Simulation summary

La₉AlSn₂ intermetallic (space group P4/mmm), V_{La}[0] (site 2 of 4), 24-atom cell
functional: BLYP
density of states within about 0.4 eV of the Fermi level: 1.253 states/eV per atom

Fe₇Ir intermetallic (space group P4/mmm), Ni_{Ir}, 1 in 4
functional: PBEsol+DMFT
largest lasting moment of a d shell in the paramagnet: 2.004 μB
largest instantaneous moment of a d shell: 2.449 μB

kesterite copper zinc tin selenide (space group I4̄)
functional: M06-HF
calculated gap between filled and empty levels: 6.150 eV

Cu₂SeS (space group P2₁)
functional: PET-OMAD-S (machine-learned potential)
volume: 17 Å³/atom

Ca2RhAl3 (space group R-3m), neutral Al vacancy, 24-atom cell
functional: DFT-LDA
density of states within about 0.4 eV of the Fermi level: 0.553 states/eV per atom

rubidium silver chromium chloride Rb₂AgCrCl₆ (space group Fm3̄m)
functional: PBEsol+DMFT
largest lasting moment of a d shell in the paramagnet: 3.120 μB
largest instantaneous moment of a d shell: 3.281 μB

Ca₃CdO₂S₂ (space group Pmm2)
functional: DFT (PBEsol)
remark: doubtful: the cell and its end members may not have kept one structure
energy of mixing from Ca2OS and Cd2OS in the Pmmn structure: -22.86 meV/atom

Na₂BSO₄F₃ (space group P1̄), Pb_{Na} (next to 3 F and 3 O), 1 in 8
functional: DD-RSH-CAM
calculated widest gap near the Fermi level: 5.327 eV
calculated gap between filled and empty levels: 4.420 eV
net spin moment of the cell: 1 μB
largest spin moment on one atom: 0.259 μB

AgC₆F₅ ((pentafluorophenyl)silver(I)) (space group Cmcm), B_{C} (site 1 of 4), 8.33% B
functional: ωB97X
calculated gap between filled and empty levels: 5.885 eV
net spin moment of the cell: 1 μB
largest spin moment on one atom: 0.211 μB

BaGa3Si (space group I4mm), neutral Si-on-Ga antisite (4-fold site), 45-atom cell, from the pure elements
functional: BEEF-vdW
remark: doubtful: it includes the strain energy of another functional's geometry
formation energy: 0.6 eV

YPd3Au4 (space group Immm), (100) surface, 5.9 Å film
functional: HSE06 hybrid DFT
work function: 4.6 eV

Ca₂CoSn₈ intermetallic (space group P4/mmm), V_{Sn}[0] (site 2 of 3), 33-atom cell
functional: r2SCAN meta-GGA
mean outward shift of the defect site's first shell of neighbours: -0.058 Å
largest shift of a host atom: 0.174 Å